Crystal & Symmetry & Case & Functional & Result \\
\hline
ZrTa₂Fe₃ & No. 123 & (100)-layered antiferromagnetic order & DFT-HSE06 & density of electronic states g(E) within roughly 0.4 eV on either side of the Fermi level 0.561 states/eV per atom; largest single-site spin moment (m_max) 3.168 Bohr magnetons; energy difference E − E(FM start) 41.96 meV per Fe atom \\
CrNbN2 & Cm & - & TM & density of electronic states g(E) within roughly 0.4 eV on either side of the Fermi level 0.182 states/eV per atom; largest single-site spin moment (m_max) 2.437 Bohr magnetons \\